Simulation summary

- cleavage of adsorbed HI into coadsorbed H and I on an Ir(111) surface with a preexisting I coverage of 5.8 nm⁻², supercell area of 1.03 nm²: rev-vdW-DF2 (remark: this method missed its lab check on clean surfaces' barriers) activation barrier from the adsorbed reactant 0.14 eV, reverse activation barrier from the separately adsorbed products 1.05 eV
- cubic Y2O3 (Ia-3), interstitial H next to interstitial H, charge +1, spin 1/2, about C1 symmetry, nucleus: O with 4 Y at 2.26 to 2.33 Å and 1 H at 2.33 Å, 2.33 Å from the atom with the most spin: r²SCAN on HSE06 geometries (remark: this charge is never the stable one) quadrupole coupling eQVzz/h of ¹⁷O -1.50 MHz, net spin on the atom (in its Voronoi cell) 0.104 electrons
- 4H-carborundum, hydrogen–arsenic defect pair (H<sub>i</sub>–As<sub>Si</sub>), Si site with quasi-cubic stacking, spin magnetic moments of 1 μB in the +1 charge state and 0 μB in the 0 charge state, with the 0 state in a metastable atomic configuration: HISS (remark: one charge is never the lowest (negative U); such values missed their lab check) relaxation energy (charge +1, from the geometry of charge 0) 0.65 eV, Huang Rhys factor (charge +1, from the geometry of charge 0) 12, effective phonon energy (charge +1, along the +1/0 configuration coordinate) 48 meV, relaxation energy (charge 0, from the geometry of charge +1) 0.66 eV, Huang Rhys factor (charge 0, from the geometry of charge +1) 12, effective phonon energy (charge 0, along the +1/0 configuration coordinate) 51 meV
- InGaZnO<sub>4</sub> (indium gallium zinc oxide) (P2/m), vacancy–aluminum defect pair (VIn–AlZn), cation-ordered structure, In site coordinated by 6 O, average distance 2.19 Å, total magnetic moment 1 μB for q = -1 and 0 μB for q = -2: hybrid DFT (HSE06) (remark: from an extrapolated curve; such barriers missed their lab check, and real ones can be far lower) Marcus capture barrier (electron capture at charge -1) 0.08 eV, classical capture barrier from the configuration-coordinate curves (hole capture at charge -2) 0.02 eV, Marcus capture barrier (hole capture at charge -2) 0.01 eV
- SiCl3I adsorbed on Si-terminated Mo5Si3(110): rev-vdW-DF2 zero-point energy change on adsorption 0.01 eV, net Bader charge on the adsorbate -0.06 e, work function change on adsorption (one adsorbate per 1.01 nm²) -0.55 eV, highest harmonic wavenumber of the adsorbate 573 cm-1
- zinc blende Al0.67Sc0.33N with C on 4.17% of the anion sites and O on 4.17% of the anion sites, unstressed, disorder represented by a single Al<sub>32</sub>Sc<sub>16</sub>C<sub>2</sub>N<sub>44</sub>O<sub>2</sub> quasirandom cell: r²SCAN+rVV10 volume per cation site 23.36 Å³
- the aqueous cleavage of the B-O bond of [BF3-OH]⁻ by HF with H3O⁺, 3 further explicit waters, etchant at 1 mol/L, its parts already together, direct path with no adduct: PBE0-D3(BJ)/SMD//B3LYP-D4 (remark: this method missed its lab check) Gibbs energy of the reactant complex relative to the separated reactants (25 °C) -6.7 kJ/mol
- the first transition state in the aqueous oxidation of the Si-H bond of Si(OSiH3)2(SiH3)-H (a cluster model of silicon's native oxide) by H2O2 with HF, 3 further explicit waters, etchant at 1 mol/L, its parts already together, multistep oxidation; at this point: Si-O forms and H transfer: ωB97M-V/SMD//B3LYP-D4 Si-H Wiberg bond order (bond to the leaving group) 0.84, intrinsic atomic orbital charge on the central Si 1.19 e, intrinsic atomic orbital charge on the leaving H -0.20 e, Si-O Wiberg bond order (forming bond) 0.36
- aqueous Ge–Sn oxidation reaction between H<sub>2</sub>O<sub>2</sub> and the GeF<sub>3</sub>–SnH<sub>3</sub> molecular cluster model of GeSn, 3 additional explicit water molecules, 1 M etchant, stepwise oxidation, alternative to the lowest pathway found: PBE0-D3(BJ)/SMD//B3LYP-D4 (remark: this method missed its lab check; rough, as a constrained structure stands in for a saddle) Gibbs energy barrier at 25 °C (largest rise from the reactants or any minimum reached first) 80.9 kJ/mol
- quartz-type germanium(IV) oxide, fluorine–fluorine defect pair (FO–FO), charge +1, spin 1/2, about C1 symmetry, nucleus: Ge with 3 O at 1.73 to 2.08 Å, part of the defect and with the most spin: hybrid DFT (HSE06) (remark: this charge is never the stable one; the isotropic part lacks core polarization) isotropic ⁷³Ge hyperfine coupling a -994 MHz, axial ⁷³Ge hyperfine coupling b (A∥ = a + 2b) -17.2 MHz
- ferroelectric Pca2_1 ZrO<sub>2</sub>(001) film sandwiched between W(110) electrodes under short-circuit conditions, 8 cation planes thick, bcc W strained to fit the film, abrupt single-domain model, polarization counted from cubic fluorite, with 1/2 N added for each outermost cation at its top interface, polarized away from the top interface: r²SCAN+rVV10 (remark: not checked against measurements) shift of the top interface's electron barrier from the stoichiometric interface's -0.10 eV
- α-cristobalite SiO<sub>2</sub>(101) slab with single (Q3) silanols at a coverage of 4.9 nm⁻², C atom (in C9H17N2O3Ti; bonded to 3 H and N; one of 4 alike) of the adsorbed product of the step O-Ti(C5H5)(NMe2)2* + O3 → O-Ti(NMe2)2(C5H5O3)* (earlier: TiCp(NMe2)3 binds at O-H and loses NMe2 as HNMe2), coverage 0.61 × 10¹⁴ cm⁻²: HSE06 ΔSCF on r²SCAN+rVV10 geometries (remark: its lab check passed, but had no case like this; the product may have lower forms) core-level C 1s binding energy (from the vacuum level of the adsorbate-free surface, calibrated to one measured line) 291.30 eV
- O-site F dopant in amorphous InGaZnO (In/Ga/Zn = 2/2/1), in place of an O atom that was bonded to Zn at 1.98 and 1.99 Å and In at 2.13 and 2.33 Å, Fermi level at the bottom of the conduction band, with 1/2 F<sub>2</sub> and 1/2 O<sub>2</sub> as references: HISS (remark: a learned potential made the glass; not checked against measurements; one site in one model; includes a lasting rearrangement of the glass) formation energy (charge +1) -0.24 eV
- TiN(111) with a full layer of NH in place of the next N layer, band of the Mo-Cl stretch of Cl bonded to Mo (mixed with the antisymmetric Ti-N stretch of N bonded to Mo and three Ti; one mode per cell) at the reacting site after the step N-H* + MoO2Cl2 → N-MoO2Cl* + HCl, 0.9 nm² surface cell: rev-vdW-DF2 (remark: such values missed their lab check in r2SCAN+rVV10; an idealized termination; the product may have lower forms) harmonic wavenumber 373 cm-1
- bare molybdenum (110) substrate, band of the rock of CH3 bonded to three Mo (the higher in wavenumber of 2 such; one mode per cell) at the reacting site after the step InMe3 → InMe2* + Me*, 1.1 nm² surface cell: r²SCAN+rVV10 (remark: such values missed their lab check in r2SCAN+rVV10; the product may have lower forms) harmonic wavenumber 577 cm-1, harmonic wavenumber with D in place of H 435 cm-1
- reaction Ru(cymene)(chd)* → Ru(cymene)* + chd* on Ru(10-15) precovered with 5.9 O per nm², 1.69 nm² cell, chd: 1,3-cyclohexadiene, cymene: p-cymene: rev-vdW-DF2 (remark: the barrier may be far too high, as the path may not begin at the reactant's lowest pose; the layer rearranges into a higher form than its reference, and a lower one may exist; the search may have missed a lower arrangement of the layer) Ru-C distance in the transition state (breaking bond) 2.91 Å, magnitude of the transition state's imaginary frequency (rigid slab) 56 cm-1, net Bader charge on the adsorbate in the transition state -0.12 e, zero-point correction to the forward barrier 0.03 eV